Simulation summary

β-Si3N4(0001) covered with NH2 (6.0 nm⁻²) and NH (6.0 nm⁻²), band of the antisymmetric Si-C stretch of CH3 bonded to Si (mixed with the rock of CH3 bonded to Si; skeletal bend at Si bonded to two C, Cl and N; one mode per cell) at the reacting site after the step N-H* + SiMe3Cl → N-SiMe2Cl* + CH4, A_cell = 1.5 nm² / rev-vdW-DF2 (remark: not checked against measurements; the product may have lower forms) / IR intensity per cell from the dynamic dipole normal to the surface 1.6 km/mol